compound	space group	case	method	density of states within about 0.4 eV of the Fermi level [states/eV per atom]
Y2CuNi3Ge4	P-4m2	neutral Ge vacancy (site 2 of 3), 30-atom cell	SOGGA11	0.529
Rh2In2Sn	P4/mbm	Ge substituting for Sn, 1 in 6	HSE12s	0.333